We ran GGA-PBEsol on IrPd₂Rh (C2/m, #12) (-3% axial strain in the [001] direction) and found that its DOS near EF (about ±0.2 eV) is 1.447 states/eV per atom, its average vF is 3.422 10⁵ m/s, its E_strain is 13.47 meV atom⁻¹ and its longitudinal stress in uniaxial tension (+) or compression (−) is -10.27 GPa.

We ran GGA-PBE on Cu₆GaSn (Pmm2, #25) (-1.6% biaxial strain parallel to (001)) (remark: doubtful: the k-mesh, or the interpolation on it, may be too coarse) and found that its DOS near EF (about ±0.2 eV) is 0.273 states/eV per atom.

We ran GGA-PBE on AlCoTaTi (Pmmm, #47) (shear strain of +1.12% between the [001] and [100] directions) and found that its DOS near EF (about ±0.2 eV) is 1.045 states/eV per atom, its average vF is 3.391 10⁵ m/s, its E_strain is 0.290 meV atom⁻¹ and its shearing stress (τ) is 0.563 GPa.

When IrPd₃Si₄ (Pm, #6) is calculated with LDA, the DOS near EF (about ±0.2 eV) is 0.223 states/eV per atom.

We ran GGA-PBEsol on AlCeGe (I4₁md, #109) (+3% strain along [100], no Poisson relaxation) and found that its DOS near EF (about ±0.2 eV) is 2.287 states/eV per atom, its electron spin polarization in an energy window around EF is 79.37 %, its maximum site-projected spin moment is 0.721 Bohr magnetons, its E_strain is 6.733 meV atom⁻¹ and its longitudinal stress in uniaxial tension (+) or compression (−) is 3.247 GPa.

We ran GGA-PBE on CMoTi (R3m, #160) and found that its DOS near EF (about ±0.2 eV) is 0.738 states/eV per atom, its average vF is 2.553 10⁵ m/s, its ħω_p (directional average) is 3.317 eV, its intraband plasma frequency ωp (E ∥ ab) is 3.219 eV, its Drude plasma energy ħω_p along the c axis is 3.505 eV and its ρ × λ (directional average) is 13.67 10⁻¹⁶ Ω m².

We ran r²SCAN on MoGeC2 (P3m1) (+1.5% uniaxial strain along [0001]) and found that its DOS near EF (about ±0.2 eV) is 0.424 states/eV per atom.

When NiPdGe2 (Pmn21) (-4.5% biaxial strain in the (001) plane) is calculated with r²SCAN+rVV10, the DOS near EF (about ±0.2 eV) is 0.381 states/eV per atom.